Mo3IrO8 (R-3), (0001) biaxial strain, ε = -2.4% / GGA-PBE / εzz (z normal to the (0001) plane): 1.704 %